Simulation summary

r2SCAN ΔSCF predicts that a metal with a share of the trapped electrons at an O vacancy (charge 0) in amorphous In-Zn oxide (In:Zn = 1:3) (remark: not checked against measurements; a learned potential made the glass; some sites may ionize in a larger cell; some sites aren't minima in HSE06; some sites include a lasting rearrangement of the glass) has an average Zn 2p binding energy shift for 16 sites occupied by Zn, with respect to the Zn average in the defect-free film of 0.10 eV, a Zn 2p XPS binding-energy shift from the element's average in the defect-free film (lowest of 16 sites occupied by Zn) of -0.24 eV, a maximum ΔE_B(Zn 2p) over 16 Zn-occupied sites, referenced to the mean for Zn in the defect-free film of 0.54 eV and a 1σ spread of the Zn 2p core-level binding-energy shift over 16 sites where that atom is Zn of 0.22 eV.

r2SCAN ΔSCF predicts that a Zn atom (neighbours O at 1.90, 1.99 and 2.10 Å; H at 1.61 Å; nearest metal Zn at 2.63 Å; 1.61 Å from the defect) at an O vacancy holding one H (charge +1; as H on metal; the missing O was bonded to 1 In and 3 Zn; nearest metals Zn at 2.1 Å, Zn at 2.2 Å, Zn at 2.4 Å, In at 2.4 Å and Zn at 3.1 Å) in a-InZnO (In:Zn = 1:5) (remark: not checked against measurements; a learned potential made the glass; without the cell's charged background, about 0.2 eV higher per unit of positive charge) has a Zn 2p core-level binding energy shift relative to the Zn average in the defect-free film of 0.29 eV.